Calculated properties

crystal	space group	method	enthalpy of formation [eV/atom]
Be2H7La	P2_1, No. 4	DFT-r2SCAN	-0.30
YRhGe	Pnma	DFT-r2SCAN	-1.05
EuIr2Si2	I4/mmm, No. 139	DFT-r2SCAN	-1.05
SrEuSe2	P63mc	DFT-r2SCAN	-2.29